Task: estimate the LDA on r²SCAN geometries result for slip by 1/6[11-2] on the (111) plane in tetragonal Au1 Cu1 [P4/mmm] (remark: not checked against measurements).
Answer: GSFE at full slip (normal relaxation only) 237 mJ/m²

Task: estimate the LDA on r²SCAN geometries result for slip by 1/2[1-11] on the (110) plane in cubic Al1 Rh1 [Pm-3m] (ε⊥ = −3% (tension positive), energies as enthalpies at the resulting constant normal stress) (remark: not checked against measurements).
Answer: GSFE at full slip (normal relaxation only) 1686 mJ/m²